{"compound": "GaAl2BN4", "space_group": "Imm2", "method": "HSE06", "calculated bandgap [eV]": 3.69}
{"compound": "Ti2SSe3", "space_group": "Pmm2, orthorhombic", "method": "rVV10", "calculated bandgap [eV]": 0.00}
{"compound": "TlAuCdS2", "space_group": "P2/c, monoclinic", "system": "on the lattice of TlAgCdS2", "method": "HSE06", "calculated bandgap [eV]": 1.49}
{"compound": "lithium trisilicate (Li2Si3O7)", "space_group": "Pbcm, orthorhombic", "system": "-1.6% uniaxial strain along [100]", "method": "HSE06", "calculated bandgap [eV]": 7.20}
{"compound": "W5CoRu5Pt", "space_group": "Imm2, orthorhombic", "method": "r2SCAN", "calculated bandgap [eV]": 0.00}
{"compound": "MgB4", "space_group": "Pnma", "system": "+1.2% biaxial strain in the (001) plane", "method": "r2SCANh", "calculated bandgap [eV]": 0.74}
{"compound": "La3ZnN", "space_group": "P4/mmm, tetragonal", "method": "HSE06", "calculated bandgap [eV]": 0.00}
{"compound": "LaCrS3", "space_group": "R-3", "method": "HSE06", "calculated bandgap [eV]": 1.41}